Task: estimate the r2SCAN result for the (010) surface of Ba2GeNAs in P21/m (8.4 Å film).
Answer: surface energy 0.4 J/m²